DFT results

first transition state of Sc-O bond breaking in the wet etching of Sc2O3 by aqueous HF2⁻ (cluster model ScF2(H2O)-OSc(OH)2(H2O)), 3 further explicit waters, etchant at 1 mol/L, a path on which the metal first binds the new group; at this point: Sc-F forms by ωB97M-V/SMD//B3LYP-D4 -> Sc(central)–O(leaving) Wiberg index 0.46, intrinsic atomic orbital (IAO) charge on the Sc center 1.48 e, IAO-derived partial atomic charge on the O being displaced -0.85 e, WBI of the forming Sc–F bond 0.10